Simulation summary

Crystal; Symmetry; System; Functional; Result
hexagonal ScZn2; P63/mmc, #194; (10-10) slab, top layer Sc2Zn, then 2 Zn; DFT-r2SCAN; WF 3.46 eV
La0.762Y0.238OF; P4/nmm, #129; randomly substituted solid solution; DFT-HSE06; "calculated SOC-corrected band gap 6.30 eV; calculated minimum direct band gap 6.52 eV; calculated band gap bowing parameter 1.01 eV"
tetragonal FePdTeO6; P42nm, #102; (101) slab, top layer FeO, then O, from the bulk band edges; DFT-HSE06; electron affinity (EA) 4.90 eV
chalcopyrite AgGaSe2; -; -; r²SCAN with HSE06 band edges; "p-type pinning level above the valence band edge -0.27 eV; n-type doping limit (E_CBM − E_F) 0.27 eV"